DFT-LDA gives rhombohedral LiAuH2(10-10) [R-3m] (9.1 Å film) an electron affinity of 4.3 eV. r²SCAN predicts that hexagonal TaMoSi [P-62m] has a formation energy of -0.6 eV atom⁻¹. r²SCAN predicts that Co substituting for Ir in IrO2 [Pa-3] (1 in 16) has a N(E) within ~0.4 eV of E_F of 0.601 states/eV per atom. GGA-PBEsol predicts that Fe substituting for Pd in Pd2AgZn [Fm-3m] (1 in 16) has a N(E) within ~0.4 eV of E_F of 0.349 states/eV per atom, a degree of spin polarisation around E_F of -31.90 %, a net spin magnetic moment per cell of 2.09 Bohr magnetons and a largest single-site spin moment (m_max) of 2.800 Bohr magnetons. r²SCAN gives a (11-20) film of NiAuSnSb (about 10 Å thick (on the ordered crystal's own axes)) an electron work function of 4.6 eV. r²SCAN gives monoclinic Mg2Cd6S3Se5 [Cm] a calculated largest energy gap near the Fermi level of 1.493 eV and a calculated E_LUMO − E_HOMO of 1.493 eV. MACE-MPA-0 (machine-learned potential) gives monoclinic InSb3Se6(010) [P2_1/m] (8.2 Å film) a surface energy σ of 0.2 J m⁻². vdW-DF-C09 gives tetragonal WCr4(110) [I4/m] (13.7 Å film) an electron work function of 3.6 eV.